{"formula": "bare Cu2O(111)", "case": "surface Cu atom (bonded to O, and to C, O and Mo of the adsorbate; 0.7 Å below the adsorbate-free surface's top heavy atom) beside intact adsorbed Mo(CO)6, coverage 0.81 per nm²", "xc": "PBEsol ΔSCF on r2SCAN+rVV10 geometries", "remark": "its lab check passed, but had no case like this; another termination may be more stable; the surface is metastable, as it has a lower form; partly dissociated, with a bond stretched by over 18%; includes a rearrangement of the slab; a bond of the surface opens; less sure for a transition metal in a compound", "XPS chemical shift of Cu 2p3/2 from the substrate component [eV]": 0.67}